Computed values

DFT-PBE gives a (001) slab of monoclinic HfO<sub>4</sub>Ti in P2<sub>1</sub> (5.0-Å-thick slab) (remark: doubtful: it includes the strain energy of another functional's geometry) a surface energy γ of 2.42 J m⁻².
SevenNet-l3i5 (machine-learned potential) gives a (001) slab of tetragonal AgAsFe in P4/nmm (18.3-Å-thick slab) a surface energy γ of 0.36 J m⁻².
MACE-MPA-0 (machine-learned potential) gives a (100) slab of orthorhombic AlSi<sub>2</sub>Y<sub>2</sub> in Immm (8.1-Å-thick slab) a surface energy γ of 1.33 J m⁻².
DFT (r2SCAN) predicts that a (110) slab of orthorhombic Si<sub>2</sub>Zr in Fddd (11.0-Å-thick slab) has a surface energy γ of 2.02 J m⁻².
DFT-PBEsol gives a (10-10) slab of wurtzite MgO in P6<sub>3</sub>mc (11.4-Å-thick slab) a surface energy γ of 1.38 J m⁻². Experimentally, MgO (Fm-3m) has a surface energy of 1.2 J/m² (298 K).
MACE-MPA-0+D3(BJ) (machine-learned potential) gives a (010) slab of orthorhombic CaCl<sub>2</sub> in Pnnm (12.8-Å-thick slab) a surface energy γ of 0.39 J m⁻².
DFT-PBE gives a (11-20) slab of rhombohedral CdSeTeZn in R3m (8.8-Å-thick slab) a surface energy γ of 0.24 J m⁻².
DFT-PBE predicts that a (11-20) slab of rhombohedral Al<sub>2</sub>As<sub>4</sub>In<sub>3</sub>Sb in R3m (6.5-Å-thick slab) has a surface energy γ of 0.47 J m⁻².
optB88-vdW predicts that a (111) slab of cubic B<sub>6</sub>Y in Pm-3m (11.8-Å-thick slab) (remark: doubtful: it includes the strain energy of another functional's geometry) has a surface energy γ of 1.47 J m⁻².
DFT (r2SCAN) predicts that a (100) slab of monoclinic CoCuN<sub>4</sub>Sr<sub>4</sub> in C2/m (6.2-Å-thick slab) has a surface energy γ of 0.71 J m⁻².
DFT-PBEsol predicts that a (11-20) slab of rhombohedral MoNW in R3m (7.2-Å-thick slab) has a surface energy γ of 3.18 J m⁻².
PET-OMat-S (machine-learned potential) gives a (100) slab of orthorhombic Al<sub>3</sub>Hf<sub>2</sub> in Fdd2 (7.1-Å-thick slab) a surface energy γ of 1.72 J m⁻².
PET-MAD-S 1.6 (machine-learned potential) predicts that a (0001) slab of C40 Si<sub>2</sub>Ta in P6<sub>4</sub>22 (4.4-Å-thick slab) has a surface energy γ of 2.29 J m⁻².
DFT-PBE gives a (100) slab of monoclinic CoCu in C2/m (4.1-Å-thick slab) a surface energy γ of 1.56 J m⁻².
PET-OMAD-S (machine-learned potential) gives a (001) slab of tetragonal GeO<sub>4</sub>Si in P-42<sub>1</sub>m (5.6-Å-thick slab) a surface energy γ of 1.21 J m⁻².
DFT-PBE predicts that the (010) surface of MgSn2O3 in P21/m (4.0 Å film) has a surface energy γ of 0.25 J m⁻².
PET-OMat-S (machine-learned potential) gives the (010) surface of Ga3Al3As3Bi2Sb in Cm (6.4 Å film) a surface energy γ of 0.43 J m⁻².
DFT-PBEsol predicts that a (100) slab of monoclinic Co<sub>2</sub>GeSi in P2<sub>1</sub> (8.9-Å-thick slab) has a surface energy γ of 1.76 J m⁻².
DFT-PBEsol predicts that a (110) slab of tetragonal C<sub>2</sub>TaV in P4/mmm (10.8-Å-thick slab) has a surface energy γ of 1.62 J m⁻².
PBE+D3 gives a (11-20) slab of rhombohedral Al<sub>2</sub>AsP in R3m (9.9-Å-thick slab) (remark: doubtful: it includes the strain energy of another functional's geometry) a surface energy γ of 1.00 J m⁻².
EAM (force field) gives a (11-20) slab of rhombohedral AgCo in R-3m (4.1-Å-thick slab) a surface energy γ of 1.43 J m⁻².
AM05 gives a (110) slab of C11b MoSi<sub>2</sub> (6.8-Å-thick slab) (remark: doubtful: it includes the strain energy of another functional's geometry) a surface energy γ of 2.42 J m⁻².
DFT-PBE gives a (11-20) slab of trigonal AlGaN<sub>3</sub>Sc in P3m1 (8.1-Å-thick slab) (remark: doubtful: it includes the strain energy of another functional's geometry) a surface energy γ of 1.52 J m⁻².
DFT (LDA) predicts that the (100) surface of YTeF in P4/nmm (10.1 Å film) (remark: doubtful: it includes the strain energy of another functional's geometry) has a surface energy γ of 1.04 J m⁻².
DFT (LDA) gives a (110) slab of cubic Ac in Fm-3m (11.7-Å-thick slab) (remark: doubtful: it includes the strain energy of another functional's geometry) a surface energy γ of 0.80 J m⁻².
DFT (LDA) predicts that a (100) slab of tetragonal Au<sub>2</sub>Ca<sub>2</sub>Pb in P4/mbm (7.9-Å-thick slab) has a surface energy γ of 1.17 J m⁻².
DFT-PBE predicts that the (100) surface of HfNi2Si2 in I4/mmm (3.7 Å film) (remark: doubtful: it includes the strain energy of another functional's geometry) has a surface energy γ of 2.08 J m⁻².
PET-MAD-S 1.6 (machine-learned potential) predicts that a (010) slab of orthorhombic MoW<sub>3</sub> in Immm (9.0-Å-thick slab) has a surface energy γ of 3.41 J m⁻².
DFT-PBEsol gives a (010) slab of monoclinic N<sub>2</sub>TiZr in C2/m (9.3-Å-thick slab) a surface energy γ of 2.70 J m⁻².
SevenNet-0 (machine-learned potential) predicts that a (100) slab of monoclinic AlNi in C2/m (16.0-Å-thick slab) has a surface energy γ of 1.88 J m⁻².
DFT-PBE gives the (100) surface of Ta2AsP in Imm2 (5.0 Å film) (remark: doubtful: it includes the strain energy of another functional's geometry) a surface energy γ of 2.45 J m⁻².
DFT-PBEsol gives the (11-20) surface of GaAlAs2 in P3m1 (16.0 Å film) a surface energy γ of 0.68 J m⁻².